Computed values

Crystal  Space group  Case  Method  Remark  Result
orthorhombic Al5GaAsP5  No. 25  neutral P-on-Al antisite defect (P_Al) (next to 1 As and 3 P), supercell size: 24 atoms  GGA-PBE  doubtful  net spin magnetization integrated over the cell 0.091 μB
monoclinic Bi3SbTe6  No. 6  two-dimensional crystal, thickness of 2 layers  r2SCAN+D3(BJ)  doubtful  VBM depth below vacuum 4.97 eV